{"formula": "PbYbSnTe3", "sg": "P3m1", "xc": "r²SCAN+rVV10", "E_f [eV/atom]": -0.84}
{"formula": "zinc nickel ruthenium oxide ZnNiRuO4", "sg": "#74", "xc": "r²SCAN+U", "shear modulus [GPa]": 60, "modulus of elasticity in tension [GPa]": 162}
{"formula": "bromine(I) fluoride (BrF)", "sg": "#36", "xc": "r²SCAN+rVV10", "net spin moment [μB per atom]": 0.00}
{"formula": "copper cadmium oxide CuCd4O5", "sg": "#15", "xc": "r²SCAN+U", "E_f [eV/atom]": -1.20}
{"formula": "aluminium antimonate (AlSbO4)", "sg": "#155", "xc": "HSE06", "calculated bandgap [eV]": 3.70}
{"formula": "yttrium rhodium tungsten oxide YRhWO6", "sg": "#14", "xc": "r2SCAN", "mass density [g/cm³]": 7.36, "formation energy with respect to competing phases [meV atom⁻¹]": 74, "E_coh per atom [eV/atom]": 6.20}
{"formula": "Y6CN2", "sg": "C2/m", "xc": "r²SCAN+rVV10", "max. atomic moment [μB]": 0.13, "μ0M [T]": 0.00, "abs(P(EF)) [%]": 0.00}
{"formula": "manganese lead arsenide Mn11Pb2As6", "sg": "#164", "xc": "r2SCAN", "bulk modulus B [GPa]": 61}
{"formula": "Li8Sr4Fe4Al4As11P", "sg": "#35", "xc": "r2SCAN", "net spin moment [μB per atom]": 0.00}
{"formula": "titanium molybdenum chromium boride Ti2MoCrB8", "sg": "#160", "xc": "r2SCAN", "volume per atom [Å³/atom]": 8.5}
{"formula": "intermetallic Ti2AuGa", "sg": "#139", "xc": "r2SCAN", "volume per atom [Å³/atom]": 16.3}
{"formula": "cobalt technetium oxide CoTcO3", "sg": "#161", "case": "(11-20)-oriented surface", "xc": "r2SCAN", "ionization energy [eV]": 5.17}
{"formula": "HfMoFeCo3Al2", "sg": "#25", "case": "double counting: fixed, bands: pbesol, kelvin: 600", "xc": "PBEsol+DMFT at 600 K with a fixed double counting, paramagnetic", "paramagnetic DMFT band gap [eV]": 0.0, "ratio of the DMFT effective mass to the band mass": 1.88, "linear specific-heat coefficient γ (DMFT, per f.u.) [mJ/(mol K²)]": 45.9, "largest persistent on-site moment along one axis in the paramagnetic DMFT solution [μB]": 0.53, "highest DMFT-calculated instantaneous local moment along the quantization axis [μB]": 1.75}
{"formula": "intermetallic Fe7Al(100)", "sg": "#229", "xc": "r2SCAN", "γ_surf [J/m2]": 2.35}
{"formula": "thorium vanadium oxide ThVO4", "sg": "#36", "xc": "HSE06", "elastic modulus E at the HSE06 level [GPa]": 203, "HSE06 shear modulus G [GPa]": 80, "bulk modulus (K) [GPa]": 146}
{"formula": "Fe2GeO5", "sg": "#141", "xc": "r2SCAN", "max. atomic moment [μB]": 3.92, "μ0M [T]": 0.00, "energy change from FM to the most stable non-FM ordering [meV per magnetic atom]": -89}
{"formula": "Mn2NiCu5", "sg": "P4/mmm", "xc": "r2SCAN", "remark": "not an altermagnet", "transport spin polarization for the optimal current direction [%]": 0.00, "largest altermagnetic band splitting [eV]": 0.00, "average altermagnetic spin splitting [eV]": 0.000}
{"formula": "Cu4PdAl5O10", "sg": "R-3m", "xc": "r2SCAN", "net spin moment [μB per atom]": 0.00}
{"formula": "manganese mononitride (MnN)", "sg": "#216", "case": "double counting: fixed, bands: pbesol, kelvin: 600", "xc": "PBEsol+DMFT at 600 K with no U on the anions and a fixed double counting, paramagnetic", "paramagnetic DMFT band gap [eV]": 0.0, "ratio of the DMFT effective mass to the band mass": 4.43, "linear specific-heat coefficient γ (DMFT, per f.u.) [mJ/(mol K²)]": 34.1, "largest persistent on-site moment along one axis in the paramagnetic DMFT solution [μB]": 1.93, "highest DMFT-calculated instantaneous local moment along the quantization axis [μB]": 2.67}
{"formula": "Pt2CuGa", "sg": "Pmmn", "xc": "r2SCAN", "net spin moment [μB per atom]": 0.00}
{"formula": "vanadium nickel silicide V3Ni2Si", "sg": "#227", "case": "non-spin-polarized", "xc": "r2SCAN", "volume per atom [Å³/atom]": 12.2}
{"formula": "lutetium iron silicide LuFeSi2", "sg": "#63", "case": "(150)-oriented surface", "xc": "r2SCAN", "workfunction [eV]": 4.20}
{"formula": "ZnGe2(NH3)2(CH3)2SeS3", "sg": "#1", "xc": "a fit to the RPA's screening (on r²SCAN's bands)", "inverse screening length [Å⁻¹]": 1.07}
{"formula": "Zn3SiAs4", "sg": "Pmna", "xc": "r²SCAN+rVV10", "net spin moment [μB per atom]": 0.00}